First-principles data

TlGaTe2 (thallium gallium telluride) (#140), temperature: 300 by DFT (PBEsol) => lattice thermal conductivity along the most conductive direction at room temperature from the Boltzmann transport equation with PBEsol 1.04 W/(m·K), orientation-averaged κ_ph at room temperature with all elements monoisotopic, from PBEsol Boltzmann transport 0.55 W/(m·K), relative contribution of four-phonon processes to the scattering of heat-carrying modes at room temperature, from the Boltzmann transport equation with the PBEsol functional 28.6 %, MFP above which phonons contribute half of κ_L at room temperature from the Boltzmann transport equation with PBEsol 3.4 nm, κ_L along a at room temperature (PBEsol, phonon BTE) 0.29 W/(m·K), κ_ph,b (300 K, PBEsol BTE) 0.29 W/(m·K); vs observed: thermal conductivity = 0.5 W/(m K) (TlSe type)
Sc2Sr2Ge2O (#139) by hybrid DFT (HSE06) => calculated VBM–CBM gap 0.00 eV
Ta-Ru compound Ta8Ru (#148) by r2SCAN+rVV10 => modulus of elasticity in shear 69 GPa, Young's modulus E 187 GPa
Mn-Pd-Cu compound MnPd2Cu5 (#55) by DFT (r2SCAN) => density ρ 9.50 g/cm^3, formation energy ΔE_cp relative to the most competing phases 21 meV/atom, E_coh 4.03 eV per atom, density of states at the Fermi level 0.26 per eV per atom